{"compound": "(100)-(2×1) Si0.5Ge0.5 with a single H on each dimer atom, having adsorbed 4.9 HF per nm²", "system": "1.23 nm² cell", "method": "r2SCAN+rVV10", "remark": "a rebuilt layer, which a real surface needn't reach; one random arrangement of the alloy", "Q_Bader (mean) of added F bound to 1 Si [e]": -0.87, "average F–Si bond length of added F bonded to 1 Si [Å]": 1.581}
{"compound": "clean (110) facet of W", "system": "tetrakis(dimethylamido)hafnium adsorbed, 1.13 nm² cell", "method": "optB88-vdW//r2SCAN+rVV10", "remark": "not checked against measurements", "adsorption energy for molecular (undissociated) adsorption, negative if favourable [eV]": -3.36}
{"compound": "a 4-atom Cu cluster on Si(110), with one H on each top Si atom", "system": "lowest flat-lying form", "method": "r2SCAN+rVV10", "minimum Cu-Cu interatomic distance in the cluster [Å]": 2.24, "minimum distance to surface H atoms [Å]": 1.64, "Hirshfeld-partitioned net spin moment on the supported cluster [μB]": 0.0, "E_adh, frozen free-cluster reference (positive = bound) [eV]": 2.80}
{"compound": "ZB InP", "system": "V_P center, net spin 0 μB at charge +1 and 1 μB at charge 0", "method": "HISS", "remark": "one charge is never the lowest (negative U); such barriers missed their lab check, and real ones can be far lower", "classical electron trapping barrier from configuration-coordinate potential energy curves, defect charge +1 before capture [eV]": 0.02, "Marcus electron-capture barrier, q = +1 [eV]": 0.02, "classical activation energy for hole capture at charge 0, from the CC diagram [eV]": 1.90, "hole capture barrier from Marcus theory (initial charge state 0) [eV]": 0.63}
{"compound": "third transition state of the Si-O bond rupture mechanism in the wet etching of SiO2 by aqueous H2F3⁻ (cluster model SiF3-OSi(OH)3)", "system": "3 further explicit waters, etchant at 1 mol/L, associative path; at this point: H transfer", "method": "ωB97M-V/SMD//B3LYP-D4", "Si–O(leaving group) Wiberg bond index": 0.43, "net atomic charge of the silicon centre from intrinsic atomic orbitals [e]": 2.00, "leaving O atom charge (IAO) [e]": -0.93}
{"compound": "adsorbate-free anatase TiO2(101)", "system": "etch step CF4(g) → CF3 (on 1 O) + F (on 1 Ti) (CF4 breaking its C-F bond), 1.16 nm² cell", "method": "transition-state theory on RPBE//r2SCAN+rVV10", "remark": "not checked against measurements", "log10 of the pseudo-first-order rate constant in s⁻¹ per free site, from the gas at 1 Torr and 25 °C": -44.1, "log10 of the pseudo-first-order rate constant in s⁻¹ per free site, from the gas at 1 Torr and 250 °C": -24.1, "log10 of the pseudo-first-order rate constant in s⁻¹ per free site, from the gas at 1 Torr and 600 °C": -13.3}
{"compound": "rutile TiO2 with 2 Ga_Ti and 1 V_O per 8-f.u. cell", "system": "lowest arrangement found, (110) film at 0% biaxial strain, space group P1, the ideal rutile cell's axes a ≤ b", "method": "DFT-PBEsol", "remark": "the same calculation in r2SCAN+rVV10 missed its lab check; functionals disagree on whether it's polar; for one orientation of the dopants; the cell is polar, so this may be a frozen ferroelectric's response; r2SCAN+rVV10 missed a lab check of how strain shifts anatase's soft mode; undoped rutile TiO2 comes out much too soft", "soft phonon frequency for polarization along a [cm^-1]": 62, "soft phonon frequency for polarization along b [cm^-1]": 62, "soft-mode frequency along the c axis [cm^-1]": 135, "fractional soft-mode contribution to ε_ion along a": 0.16, "relative contribution of the soft mode to the lattice dielectric constant along b": 0.34, "fractional soft-mode contribution to ε_ion along c": 0.21}
{"compound": "bare Ru(0001)", "system": "trichloro(cyclopentadienyl)hafnium adsorbed on a full inhibitor layer of aniline (bound by aniline → C6H6N* + ½ H2; 1.9 per nm²), less one molecule per cell,, 1.57 nm² cell, gas at 10 Pa", "method": "transition-state theory on rev-vdW-DF2//r2SCAN+rVV10", "remark": "not checked against measurements; with estimated vibrations", "base-10 logarithm of the equilibrium fractional coverage of the intact adsorbate at 250 °C, without reactions": 0.0}